Calculated properties

compound & space group & case & functional & density of states within about 0.4 eV of the Fermi level [states/eV per atom] \\
\hline
hexagonal Mg$_2$Sc$_3$Ni$_3$ & P6$_3$/mcm & $\mathrm{V_{Mg}}^{0}$, 32-atom cell & r2SCAN & 0.746 \\
orthorhombic Mg$_2$Ir$_3$Zn$_3$ & Amm2 & $\mathrm{Ag_{Ir}}$ (site 2 of 2), 1 in 9 & HSE06 & 0.232 \\
Ti2NbSn & P4/mmm & neutral Sn vacancy, 32-atom cell & PBEsol & 0.976 \\
Mg4RhCu3 & P4/mmm & neutral Rh-on-Cu antisite (site 1 of 3), 32-atom cell & HSE06 & 0.324 \\
pyrochlore Y$_2$Ir$_2$O$_7$ & - & - & HSE06 & 0.336 \\
SnGe6 & R-3m & neutral H interstitial, 42-atom cell & LDA & 0.109 \\
trigonal BaScP$_2$O$_8$ & P-3m1 & $\mathrm{V_{P}}^{0}$, 36-atom cell & r2SCAN & 0.554 \\
trigonal ordered Ga$_{1.5}$Al$_{0.5}$NAs & P3m1 & - & PBEsol & 0.130 \\
Hf2N & Pnnm & neutral H interstitial, 24-atom cell & r2SCAN & 0.374 \\
triclinic CuI$_3$ & P-1 & $\mathrm{O_{i}}^{0}$, 32-atom cell & PBEsol & 0.517 \\
trigonal Hf$_3$Co$_2$Zn$_3$ & P31m & - & HSE06 & 0.508 \\
L12 TiAl3 & Pm-3m & In substituting for Al, 1 in 24 & r2SCAN & 0.522 \\